Simulation summary

r2SCAN predicts that MgSr2Ge2O7 melilite has a frequency of the highest optical mode at q = 0 neglecting LO–TO splitting of 861 cm⁻¹, a position of the strongest Raman peak between 120 and 400 cm⁻¹ of 245 cm⁻¹, a Raman efficiency of the most intense line between 120 and 400 cm⁻¹ of 30.2 10⁻⁹ per cm and steradian, an area of the dominant Raman band in the 120–400 cm⁻¹ window normalised to the whole-spectrum area of 15 % and a combined scattering efficiency of all Raman peaks from 120 to 400 cm⁻¹ (longitudinal optical phonons omitted) of 60.5 10⁻⁹ per cm and steradian. Boltzmann equation in r²SCAN predicts that LuMgCrS4 in Imma has an off-diagonal fraction κ_OD/κ_L at 300 K (BTE, r2SCAN) of 1.89 % and a mean fractional phonon linewidth at T = 300 K from r²SCAN Boltzmann transport calculations of 0.89 %. HSE06 predicts that zinc silicate phase II (temperature: 300) has a HSE06 κ_ph(300 K) along the crystallographic c axis from the Peierls–Boltzmann equation of 12.85 W/m-K. HSE06 predicts that BeZnTe2 in P-4m2 has a BTE-calculated a-axis lattice thermal conductivity κ_L at T = 300 K at the HSE06 level of 21.64 W/m-K, a κ_L along b at 300 K (BTE, HSE06) of 21.64 W/m-K, a HSE06 κ_ph(300 K) along the crystallographic c axis from the Peierls–Boltzmann equation of 18.03 W/m-K, a HSE06 BTE mean free path Λ_50 at 50% thermal conductivity accumulation at 300 K of 114.5 nm, an average isotopically pure lattice thermal conductivity at 300 K (BTE, HSE06) of 22.40 W/m-K and a proportion of heat-carrying phonon scattering due to 4-phonon interactions at 300 K (Peierls-Boltzmann equation, HSE06 hybrid functional) of 11.0 %.